First-principles data

formula, space group, case, theory, remark, result
Mo2N (fcc metal with ordered N in half of its octahedral holes)(001) / bcc W(110) junction, -, "bottom-up sequence, lattice matching 3:8 (surface cells), largest strain 2.7%, in-plane rotation of close-packed rows 8° per successive crystal", PBEsol + Landauer transport, the same calculation in r2SCAN missed its lab check on sharp joins of pure metals; an idealized interface; may not be converged, "specific resistance 2.28 fΩ m²; mean electron reflection coefficient for incidence from the bottom Mo2N layer 64.6 %; electron reflection coefficient R (mean), top W side incidence 68.2 %; area-normalised Landauer conductance, G/A 0.2907 ×10¹⁵ S/m²"
gas-phase reaction BH2(NEt2) → BH(NEt2) + H, -, -, a collision-limit estimate on ωB97M(2)//PBE0-D3(BJ), not checked against measurements, common logarithm of an upper bound on the high-pressure-limit rate constant in s⁻¹ at 200 °C -32.0; common logarithm of an upper bound on the high-pressure-limit rate constant in s⁻¹ at 300 °C -23.4; common logarithm of an upper bound on the high-pressure-limit rate constant in s⁻¹ at 400 °C -17.3
4H-SiC(11-20) that is otherwise covered with H, -, "reaction H2(g) + Cl* → H* + HCl(g) (exchange with a surface group; the two bonds swap partners) at a surface Si atom, next to an H-covered C atom, in-plane cell area 1.07 nm²", r²SCAN+rVV10, -, "change in activation energy on including ZPE, with the adsorbed state as the initial state 0.07 eV; zero-point vibrational energy (ZPVE) correction to the TS energy, relative to the separated reactants 0.12 eV; ΔE_ZPE of adsorption, prior to reaction 0.05 eV; ΔE_ZPE of the overall reaction, from separated reactants to separated products 0.09 eV"
gas-phase reaction B(OtBu)3 + H2S → B(OtBu)2(SH) + tBuOH, -, -, transition-state theory on PBE0-D3(BJ), not checked against measurements; the barrier from the reactants' complex may be much higher, log10 of the reaction frequency per molecule (s⁻¹) in 100 Pa of co-reactant at 200 °C -9.7; log10 of the reaction frequency per molecule (s⁻¹) in 100 Pa of co-reactant at 300 °C -7.6; log10 of the reaction frequency per molecule (s⁻¹) in 100 Pa of co-reactant at 400 °C -6.1
zinc blende AlN doped with 25% Nd on the cation sites, -, "fully relaxed Al36Nd12N48 supercell, one special quasi-random structure", r²SCAN+rVV10, not checked against measurements, "energy difference from the wurtzite phase, E − E_wurtzite 103.2 meV per formula unit"
gas-phase reaction WMe5 → WMe4 + Me, -, -, CCSD(T)//PBE0-D3(BJ), -, BDE at 298 K 176.5 kJ/mol
the gas-phase dissociation ZrCl(OH)2⁺ → ZrCl(OH)⁺ + OH, -, -, ωB97M-V//ωB97X-D3(BJ), not checked against measurements, dissociation energy D_0 5.48 eV
clean W(110) surface, -, "tetrakis(tert-butoxo)hafnium adsorbed on a full inhibitor layer of butylphosphonic acid (bound by BuPO3H2 → PC4H10O3* + ½ H2; 5.4 per nm²), less one molecule per cell,, 1.48 nm² surface unit cell, gas-phase pressure of 10 Pa", transition-state theory on r²SCAN+rVV10, not checked against measurements; the reference layer relaxed to a lower form; with estimated vibrations, "lg θ_eq for molecular adsorption at 250 °C, with no reactions considered -9.6"
clean Mo(110) surface, -, "Cl atom (in Cl2Mo; bonded to Mo, and to 2 Mo of the surface) of the adsorbed product of the step MoCl3* → MoCl2* + Cl* (earlier: MoCl5 dissociates at its bond to Cl, then the fragment gives Cl to the face), adsorbed at a surface density of 0.89 × 10¹⁴ per cm²", r²SCAN ΔSCF on r²SCAN+rVV10 geometries, "its lab check passed, but had no case like this; the product may have lower forms", "E_B(Cl 2p3/2) (E_F = 0, calibrated to one experimental line) 199.50 eV"
clean Ru(0001) surface, -, "reaction SiMe2(NMe2)2 → C6H17N2Si* + H* (by C-H scission; SiMe2(NMe2)2 = bis(dimethylamino)dimethylsilane), slab cell with a surface area of 1.01 nm²", r²SCAN+rVV10, this method missed its lab check on barriers, activation barrier from the adsorbed state 0.23 eV; ΔE‡ relative to the separated reactants -1.84 eV
Si, -, "point defect Fe_i, net magnetization 3 μB (q = +1), 2 μB (q = 0)", HISS, "this level is far from its measurements; such barriers missed their lab check, and real ones can be far lower", "classical electron-capture energy barrier from the crossing of the configuration-coordinate curves, initial charge +1 0.05 eV; electron capture barrier from Marcus theory (initial charge state +1) 0.05 eV; E_b (Marcus), hole capture, q = 0 2.24 eV"
ZnGaInO4, "P2/m, monoclinic", "point defect N_i, Ga and Zn ordered in rows, charge +2, spin 1/2, about Cs symmetry, nucleus: O with 1 N at 1.33 Å, 1 Ga at 2.09 Å and 2 In at 2.37 to 2.39 Å, 1.33 Å from the atom with the most spin", r²SCAN on HSE06 geometries, -, quadrupolar coupling constant χ of oxygen-17 -10.9 MHz; spin-up minus spin-down electron count in the atom's Voronoi cell 0.165 electrons